Computed values

According to PBE0-D3(BJ)/SMD//B3LYP-D4, the oxidation of the Si–C bond in SiF$_3$-CH$_3$ (a cluster model of a low-k organosilicate dielectric) by aqueous H$_2$O$_2$ (extra explicit H2O: 3, etchant: 1 mol/L, reaction type: multistep oxidation) (remark: this method missed its lab check; the change with temperature is unreliable) has a log10 k (Eyring, per bond, k in s⁻¹, 80 °C, 1 M etchant) of -6.7.
According to r²SCAN on r²SCAN+rVV10 geometries, a surface Rh atom (bonded to 9 Rh, and to N of the adsorbate; 0.1 Å above the adsorbate-free surface's top heavy atom; one of 3 alike) beside intact adsorbed NO on clean Rh(111) (1.01 nm⁻² coverage) has a Bader charge on Rh in the ground state of 0.11 e and an atoms-in-molecules (AIM) charge on Rh with the core vacancy present and its charge counted of -0.01 e.
According to ωB97M-V//ωB97X-D3(BJ), the gas-phase dissociative ionization e⁻ + Ta(O)H2 → Ta(O)H + H⁺ + 2 e⁻ (remark: not checked against measurements; a ground state's spin is unsure) has a thermodynamic threshold energy at 0 K of 16.78 eV.
At the optB88-vdW//rev-vdW-DF2 level, the reaction SiCl* → Cl* + Si* on Si/Ti-terminated C54-TiSi2(131) (axes a < b < c) (remark: the same calculation in rev-vdW-DF2 missed its lab check; the saddle is mainly another motion than the bond's breaking) shows a reaction barrier measured from the adsorbed reactant of 0.01 eV.
At the transition-state theory on optB88-vdW//r²SCAN+rVV10 level, the reaction O-H* + MoCl5 → O-MoCl4* + HCl at a full inhibitor layer of (dimethylamino)dimethyl(octyl)silane (bound by SiMe2(nOct)(NMe2) + H* → SiC10H23* + C2H7N; 2.7 per nm²), less one molecule per cell, on a-Al$_2$O$_3$ slab with 7.2 surface OH per nm² (lateral cell area 1.11 nm², under 10 Pa of gas) (remark: not checked against measurements; energies may be too low, as the slab itself rearranged; one patch of a glass that a learned potential made; the slab has a lower form; with estimated vibrations) shows an Arrhenius activation energy of the surface reaction starting from the adsorbed state at 400 °C of 0.74 eV, a log10 of the first-order rate constant for reaction of the adsorbed species, in s⁻¹, at 400 °C of 5.4, a log k$_b$ (base 10, backward reaction, s⁻¹) at 400 °C of 9.3 and a log10 of the fraction of impinging molecules that react at 400 °C of -4.8.
According to transition-state theory on r²SCAN+rVV10, the reaction [C4H9S]* + HfI4 → I* + [C4H9S]HfI3 at a full inhibitor layer of butanethiol (bound by BuSH + OH* → C4H9S* + H2O; 3.3 per nm²) on amorphous HfO2 with 6.7 OH per nm² (1.19 nm² cell, gas at 10 Pa) (remark: not checked against measurements; from a constrained structure, not a true saddle; one patch of a glass that a learned potential made; with estimated vibrations) has an Arrhenius activation energy of the surface reaction starting from the adsorbed state at 250 °C of 0.73 eV, a log10 of the attempt frequency for reaction from the adsorbed state in s⁻¹ at 250 °C of 13.1, a log10 of the first-order rate constant for reaction of the adsorbed species, in s⁻¹, at 250 °C of 6.1 and a log10 of the fraction of impinging molecules that react at 250 °C of -0.8.
At the RPBE//rev-vdW-DF2 level, the RuO$_3$/Ru(10$\bar{1}$1) adsorption system (remark: the same calculation in rev-vdW-DF2 missed its lab check on binding energies) shows an adsorption Gibbs free energy ΔG$_{ads}$(T, p) at T = 200 °C and p = 10 Pa, harmonic approximation of -2.52 eV, an adsorption Gibbs free energy ΔG$_{ads}$(T, p) at T = 300 °C and p = 10 Pa, harmonic approximation of -2.23 eV and an adsorption Gibbs free energy ΔG$_{ads}$(T, p) at T = 400 °C and p = 10 Pa, harmonic approximation of -1.94 eV.
At the r2SCAN level, an O atom (bonded to 1 In and 2 Zn; 3.59 Å from the defect) at an O vacancy (charge +2; the missing O was bonded to 2 In and 2 Zn; nearest metals In at 2.2 Å, Zn at 2.3 Å, Zn at 2.4 Å, In at 2.6 Å and Zn at 3.4 Å) in amorphous In-Zn oxide (In:Zn = 1:2) (remark: such values missed their lab check; a learned potential made the glass; includes a lasting rearrangement of the glass) shows a ¹⁷O C_Q of 5.02 MHz and an electric-field-gradient (EFG) asymmetry η of 0.13.
According to LAK on r²SCAN geometries, a Ga atom (bonded to 4 O; 2.81 Å from the defect) at interstitial H (charge +1; as a hydroxyl; nearest metals Zn at 2.4 Å, Zn at 2.5 Å, Zn at 2.5 Å, Zn at 2.6 Å and Ga at 2.8 Å) in amorphous mixed oxide of indium, gallium and zinc in the atomic proportions 1:3:6 (remark: such values missed their lab check; a learned potential made the glass) has a ⁷¹Ga C_Q of 20.1 MHz.
According to r²SCAN+rVV10, hexafluorobutadiene adsorbed on a free monolayer of h-BN (coverage 0.74 per nm², intact) has an E$_{def}$,surf of 0.00 eV, a molecular deformation energy on adsorption of 0.06 eV, an adsorbate-surface interaction energy E$_{int}$ at the adsorbed geometry of -0.54 eV and a nonlocal correlation contribution to the adsorption energy (dispersion) of -0.34 eV.
According to r²SCAN+rVV10, the band of the antisymmetric Si-H stretch of SiH3 bonded to Si (2 modes per cell) at the reacting site before the step Si2H5* → SiH* + SiH4(g) (at two bonded surface atoms (Si-Si2H5 and Si-H)) on otherwise H-covered Si(110) (1.3 nm² cell) (remark: not checked against measurements; this method's intensities are noisy on Si and Ge, and weak ones by twofold or more) has an infrared band strength per cell for out-of-plane polarisation of 33 km/mol.
According to HISS, H_i point defect near the interface of a-Al$_2$O$_3$ on a-In$_3$GaZn$_2$O$_8$ (distance to interface 1 = 2.3 Å, in a-Al$_2$O$_3$, CN(O) = 1 at q = +1, CN(Ga) = 1 and CN(In) = 1 at q = -1) (remark: one site in one model; shallow levels aren't counted) has a stable charge q between the valence and conduction band edges of a-In$_3$GaZn$_2$O$_8$ of 1 e.